Calculated properties

- PbAlO4B (Pnma): DFT-r2SCAN electron mass (along b) 0.55 m_e, electron mass (along c) 1.1 m_e, electron mass (along a) 1.9 m_e
- SrCu2Al intermetallic (R3m): DFT-r2SCAN resistivity times mean free path along worst axis 38.6 ×10⁻¹⁶ Ω m²
- Rh3PdPt12 intermetallic (P4/mmm): DFT-r2SCAN volume 15 Å³/atom
- zinc diacetate dihydrate (C2/c): r2SCAN+rVV10 elastic constant (C44) 13.2 GPa, elastic constant (C55) 6.3 GPa, elastic constant (C66) 8.2 GPa, elastic constant (C15) 0.6 GPa, elastic constant (C25) -3.7 GPa, elastic constant (C35) 0.8 GPa
- Bi2P4O13 (C2/c): r2SCAN+SOC valence spin splitting 0.00 meV, valence spin splitting coefficient α 0.00 eV Å, conduction spin splitting 0.00 meV, conduction spin splitting coefficient α 0.00 eV Å
- Mg2MnAl3S8 (R-3m): DFT-r2SCAN magnetisation 0.18 T, spin polarisation at Fermi level 100 %
- Y2ScCuAl3Ge2 (Amm2): DFT-r2SCAN interband ε2 (0.5 eV) 27, interband ε2 (0.75 eV) 18, interband ε2 (1 eV) 17, interband ε2 (1.25 eV) 28, interband ε2 (1.5 eV) 34, interband ε2 (2 eV) 24
- sodium lanthanum osmium oxide (NaLaOsO6) (P312): DFT-r2SCAN volume 14 Å³/atom
- francium lithium gallium oxide (Fr2Li3GaO4) (Ibam): DFT-r2SCAN field gradient Vzz (O) 5.90 ×10²¹ V/m², field gradient's asymmetry (O) 0.21, quadrupole coupling size (O) 3.65 MHz, highest NQR line (O) 1.09 MHz
- TaVRhPt (Pmmm): DFT-r2SCAN bulk modulus 237 GPa
- scandium gold carbide (Sc2AuC) (P63/mmc): DFT-r2SCAN states at Fermi level with spin-orbit coupling 0.51 per eV per atom
- HfTiW14 intermetallic (Cmmm): DFT-r2SCAN states at Fermi level with spin-orbit coupling 0.37 per eV per atom, cohesive energy with spin-orbit coupling 7.32 eV/atom
- Rb4P2Se6·4H2O (Pnnm): DFT-r2SCAN field gradient Vzz (P) 0.84 ×10²¹ V/m², field gradient's asymmetry (P) 0.13, field gradient Vzz (O) -13.7 ×10²¹ V/m², field gradient's asymmetry (O) 0.87, quadrupole coupling size (O) 8.50 MHz, highest NQR line (O) 2.30 MHz
- Au2Y2GeSi (P3m1): DFT-r2SCAN formation energy -0.9 eV/atom
- Ti4VFe (C2/m): DFT-r2SCAN largest spin moment within a sphere 1.50 μB
- Hf3Co intermetallic (Cmcm): DFT-r2SCAN elastic constant (C11) 179 GPa, elastic constant (C12) 58.1 GPa, elastic constant (C13) 108 GPa, elastic constant (C22) 177 GPa, elastic constant (C23) 115 GPa, elastic constant (C33) 157 GPa